Task: estimate the r2SCAN+rVV10 result for orthorhombic ordered Ga₀.₂₅Al₀.₇₅N (space group Pmn2₁, no. 31).
Answer: total magnetic moment per atom 0.0 μ_B/atom